Formula  Symmetry  Case  Theory  Remark  Result
a-InGaZnO (In:Ga:Zn = 4:1:1)  -  O atom (bonded to 4 In; 3.76 Å from the defect) at an O vacancy (charge 0; the missing O was bonded to 3 In; nearest metals In at 1.7 Å, In at 2.1 Å, In at 2.5 Å, In at 3.1 Å and In at 3.1 Å)  r2SCAN  not checked against measurements; a learned potential made the glass; it may ionize in a larger cell; with the core hole its sign may differ  initial-state O 1s binding-energy shift (relative to its element's mean in the defect-free film) -0.21 eV; initial-state O 1s binding-energy shift (relative to the same atom without the defect) -0.08 eV
zinc telluride  -  H incorporated on the Te sublattice (HTe), charge +1, H relaxed off the site, like an interstitial beside a vacancy, no free-carrier scattering, 1e20 defects/cm³  HSE06 (partly with r2SCAN force constants) + T-matrix and Boltzmann transport  the same calculation in r2SCAN missed its lab check on dopants that give free carriers; the defect's scattering is probably a little low  reduction of the lattice thermal conductivity at 300 K 61 %; added thermal resistivity at 300 K 87 m K/kW
c-indium sesquioxide  -  Mo-N pair (MoIn–NO), charge +1, spin 1/2, on the In site with 6 O at a mean 2.19 Å, about C1 symmetry, nucleus: In with 6 O at 2.12 to 2.24 Å, 3.95 Å from the atom with the most spin  DD-PBE0 on HSE06 geometries  -  quadrupole coupling eQVzz/h of ¹¹⁵In -123 MHz; net spin on the atom (in its Voronoi cell) 0.003 electrons
decomposition of CH2CHCH2* to CH2CCH2* + H* over silicon-terminated NiSi2(111) with preadsorbed nickel (15.6 atoms/nm²)  -  1.15 nm² cell  rev-vdW-DF2  not checked against measurements  reaction energy (each species adsorbed separately) 0.89 eV
F in place of one Ni atom 3.4 Å below the ferromagnetic Ni(100) surface  -  -  BEEF-vdW on rescaled rev-vdW-DF2 geometries  the same calculation in rev-vdW-DF2 missed its lab check on pure metals  substitution energy (F taken from gaseous HF minus ½ H2, Ni returned to ferromagnetic solid Ni) 2.88 eV; segregation energy (from the like site 5.2 Å deep, negative if this site is favored) 0.01 eV
amorphous oxide of In and Ga in the atomic ratio 2:1  -  In atom (bonded to 6 O at 2.10 to 2.33 Å), defect-free, quenched sample 4  HSE06 on r2SCAN geometries  such values missed their lab check, which had only other elements; a learned potential made the glass  quadrupole coupling C_Q of ¹¹⁵In -156 MHz
Ge(100)-p(2×2) (clean, buckled dimers)  -  band of the Mo-O stretch of O bonded to Mo (one mode per cell) at the reacting site before the step MoO2Cl* → MoO2* + Cl* (earlier: MoO2Cl2 dissociates at its bond to Cl), 1.3 nm² cell  PBEsol  -  harmonic wavenumber 962 cm-1
B_C–H complex near the interface between SiO2 and the polar faces of 4H-SiC  -  1.3 Å into the 4H-SiC from interface 1, the Si face, (0001), of 4H-SiC against SiO2  TASK  one site in one model; shallow levels aren't counted; its depth differs with its charge  stable charge across the gap of 4H-SiC 0.00 e
monoclinic ZrO2  P21/c  Nb on Zr's site next to interstitial F, charge -2, spin 1, about C1 symmetry, nucleus: Nb with 7 O at 2.07 to 2.35 Å, part of the defect and with the most spin  DD-PBE0 on HSE06 geometries  not checked against measurements  quadrupole coupling eQVzz/h of ⁹³Nb -60.2 MHz
Pt(111)-(2×2)-O (θ = 1/4, fcc sites)  -  O atom (in C8H10O2Ru; bonded to C; the lower in binding energy of 2 such) of the adsorbed product of the step Ru(dmbd)(CO)3 → Ru(dmbd)(CO)2* + CO* (dmbd = 2,3-dimethylbutadiene), coverage 0.94 per nm²  PBEsol ΔSCF on r2SCAN+rVV10 geometries  not checked against measurements; the program warned about the relaxation's electronic state; the product may have lower forms  core-level O 1s binding-energy shift (relative to O bonded to C in gaseous Ru(dmbd)(CO)3, after adding the adsorbate-free surface's work function) -2.24 eV
polar orthorhombic (Pca21) ZrO2 with Ca on 6.25% of the cation sites and Ta on 12.5% of the cation sites  -  stress-free, one quasi-random Zr26Ta4Ca2O64 cell, single domain, axis 1 the long one and 3 along the polarization as counted from fluorite  PBEsol  not checked against measurements  piezoelectric constant d33 -1.7 pm/V; piezoelectric constant d31 -3.1 pm/V; piezoelectric constant d32 -2.9 pm/V; piezoelectric constant d15 -1.8 pm/V; piezoelectric constant d24 13.7 pm/V; piezoelectric constant d33,f of a clamped film (along c) -3.61 pm/V
gas-phase dissociative electron attachment e⁻ + AlCl2(dmp) → AlCl2⁻ + dmp  -  dmp: 3-dimethylaminopropyl  CCSD(T)//ωB97X-D3(BJ)  not checked against measurements  thermochemical threshold energy at 0 K 2.50 eV
amorphous oxide of Ga and Zn in the atomic ratio 1:1  -  O atom (bonded to 2 Ga and 1 Zn; to 3 Ga without the defect; 2.01 Å from the defect) at an O vacancy (charge +2; the missing O was bonded to 1 Ga and 3 Zn; nearest metals Ga at 2.1 Å, Zn at 2.7 Å, Zn at 2.8 Å, Zn at 2.9 Å and Ga at 3.2 Å)  r2SCAN  such values missed their lab check; a learned potential made the glass; includes a lasting rearrangement of the glass  quadrupole coupling C_Q of ¹⁷O 5.84 MHz; field-gradient asymmetry η 0.26
6-layer stack of BN in Ab Ca Bc Ca Ab Bc stacking  -  sites lettered from the bottom, anions in capitals  rev-vdW-DF2  not checked against measurements  valence band maximum relative to the vacuum above -5.672 eV; conduction band minimum relative to the vacuum above -1.603 eV
monoclinic HfO2(001) on amorphous SiO2  -  Si atom (bonded to 3 O at 1.67 to 1.74 Å and 1 Hf at 2.82 Å; 1.3 Å from the defect's centre; 0.7 Å into the amorphous SiO2 from the interface) at an O vacancy (charge 0; 0.6 Å into the amorphous SiO2 from the interface) in a stack  PBEsol ΔSCF on HSE06 geometries  atoms' shifts narrowly missed their lab check; one small model of the interface; the frozen core made Si's shifts 12% too large in test molecules  core-level Si 2p binding-energy shift (relative to the same atom without the defect) -1.06 eV; initial-state part of the Si 2p shift (relative to the same atom without the defect) -0.56 eV; final-state (screening) part of the Si 2p shift (relative to the same atom without the defect) -0.50 eV
transfer of one hydrogen atom from AlH(CH3)2* to the surface, leaving Al(CH3)2*, on Al/Rh-terminated RhAl(110) with Rh preadsorbed at an areal density of 15.8 nm⁻²  -  1.01 nm² cell  harmonic transition-state theory on RPBE//rev-vdW-DF2  a bond is so stretched that an adsorbate may be little more than its pieces; a pose with a barely broken bond is lower; an adsorbed state may be short-lived; it may split as it lands  log10 of the forward rate constant in s⁻¹ (200 °C) 11.7; log10 of the forward rate constant in s⁻¹ (300 °C) 12.0; log10 of the forward rate constant in s⁻¹ (400 °C) 12.2